DFT results

| Formula | Space group | Case | Functional | Remark | Result |
|---|---|---|---|---|---|
| Co3SeSn2O | R3m | - | RPBE | doubtful: it includes the strain energy of another functional's geometry | heat of formation -0.2 eV atom⁻¹ |
| Mo2SSe3 | P-3m1 | - | optB88-vdW | - | heat of formation -0.8 eV atom⁻¹ |
| SnSi3 | R3m | - | HSE06@PBE | - | calculated minimum vertical band gap 0.915 eV |
| GaTlSeTe | Fmmm | uniaxially strained by +1% along [100] | HSE06@PBE | - | calculated minimum vertical band gap 0.877 eV |
| WTeCrMoSe₁₂ | P4 | - | GGA-PBE | - | density of states N(E) averaged over approximately EF ± 0.4 eV 0.270 states/eV per atom |
| VNb₄C₅ | R3̄m | under 2 GPa pressure | PET-MAD-S 1.6 (machine-learned potential) | - | average volume per atom 11 Å3/atom |
| VTaAl₂O₈ | Cm | - | GGA-PBEsol | - | average volume per atom 11 Å3/atom |
| In5Ga3Se5S3 | Pm | +3% biaxial strain in the (001) plane, other dimensions held | r2SCAN+D3(BJ) | - | directional harmonic mean hole mass ⟨1/mh*⟩⁻¹ 0.274 m₀; energy difference ΔE with respect to the unstrained lattice 15.00 meV/atom; average in-plane normal stress (+ tensile, − compressive) 2.924 GPa |